Task: estimate the PET-OMAD-S (machine-learned potential) result for SrAg in P4/mmm (remark: doubtful: the cell and its end members may not have kept one structure).
Answer: alloy formation energy referenced to the Fm-3m phases of strontium and silver -219.9 meV atom⁻¹